First-principles data

the gas-phase dissociative ionization e⁻ + C2F3 → C2F2⁺ + F + 2 e⁻, parent molecule: trifluorovinyl radical / B2GP-PLYP-D3(BJ)//ωB97X-D3(BJ) (remark: not checked against measurements) / thermochemical threshold energy at 0 K: 14.07 eV
CF3CF2CF2CF2CF2CF2⁺ + F + 2e⁻ channel in electron ionization of gaseous C6F14, parent molecule: perfluorohexane / ωB97M-V//ωB97X-D3(BJ) / thermochemical threshold energy at 0 K: 14.13 eV
electron-impact fragmentation of AsH2 gas into the cation AsH⁺ and the atomic anion H⁻ / PBE0-D3(BJ)//ωB97X-D3(BJ) (remark: not checked against measurements) / thermochemical threshold energy at 0 K: 11.92 eV
electron-impact polar dissociation of In(OH) gas to OH⁻ + In⁺ / ωB97M-V//ωB97X-D3(BJ) (remark: not checked against measurements) / thermochemical threshold energy at 0 K: 8.05 eV